Calculations on the (100) surface of Cd3SSe2 (Imm2) (6.5 Å film) with r²SCAN yield a surface energy σ of 0.42 J/m². With GGA-PBE, we obtain for the (11-20) face of Ga3NAs2 (No. 156) (d_slab = 7.5 Å) a surface energy σ of 0.25 J/m².